First-principles data

Within r2SCAN meta-GGA, the (010) surface of Y2IrO6 in P21/c (ending in O over O and Y, from the bulk band edges) is found to have an ionization potential (IP) of 6.2 eV. A (001)-oriented surface of tetragonal Na₃PS₄ (2 S termination above Na, from the bulk band edges) was studied in r2SCAN meta-GGA, where its ionization potential (IP) equals 5.9 eV.